According to hybrid DFT (HSE06), a Ga-on-Sn substitution (Ga(Sn)) (site 1 of 3) in AuSn4Sb3 (Pmn2_1, No. 31) (1 of 16 replaced) (remark: doubtful: it includes the strain energy of another functional's geometry) has an energy of substitution of 0.0 eV.

At the hybrid DFT (HSE06) level, an As-on-Se substitution (As(Se)) in a sheet of HgTeSe2 (1 of 24 replaced) shows an energy of substitution of 0.9 eV.

According to MACE-MPA-0 (machine-learned potential), an Y-on-Ca substitution (Y(Ca)) in gamma-CaSO4 (P6_422, No. 181) (1 of 6 replaced) has an energy of substitution of -0.7 eV.

At the DFT-PBEsol level, a P-on-N substitution (P(N)) in CaRuBN (P4/nmm, No. 129) (1 of 8 replaced) shows an energy of substitution of -0.5 eV.

At the r²SCAN+SOC level, a Si-on-Bi substitution (Si(Bi)) (next to 8 Bi and 4 Ca) in CaLaBi6 (P4/mmm, No. 123) (1 of 24 replaced) (remark: doubtful) shows an energy of substitution of 1.2 eV.

According to DFT-PBEsol, a Pb-on-Al substitution (Pb(Al)) in Mn2CoAl (F-43m, No. 216) (1 of 8 replaced) (remark: doubtful) has an energy of substitution of 3.1 eV.

At the DFT-PBEsol level, Te substituting for As (site 1 of 2) in In2Ga2PAs3 (C2) (1 in 12) (remark: doubtful) shows an energy of substitution of 0.5 eV.

At the hybrid DFT (HSE06) level, a B-on-S substitution (B(S)) (4-fold site) in Mo3S4 (R-3, No. 148) (1 of 16 replaced) (remark: doubtful: it includes the strain energy of another functional's geometry) shows an energy of substitution of 3.4 eV.